Computed values

## MgZnO₂ [Pmc2₁, #26], H-for-O substitution (HO), ordered alloy, 2a site coordinated by 2 Mg and 2 Zn at an average distance of 1.98 Å
DD-RSH-CAM results
H–Zn nearest-neighbour bond length for charge +1: 2.03 Å
H displacement from the ideal lattice site, charge state +1: 0.12 Å